Calculated properties

Calculations on a Mg_Hf-Ta_Hf pair in ferroelectric orthorhombic hafnium(IV) oxide (charge 0, spin 1/2, about C1 symmetry, nucleus: Hf with 7 O at 2.02 to 2.26 Å, 2.24 Å from the atom with the most spin) with PBEsol on HSE06 geometries (remark: this charge is never the stable one; the electron may be partly the host's own; the isotropic part lacks core polarization) yield an A_iso(¹⁷⁷Hf) of -12.2 MHz and a dipolar ¹⁷⁷Hf hyperfine coupling constant T (A∥ = a_iso + 2T) of 0.02 MHz.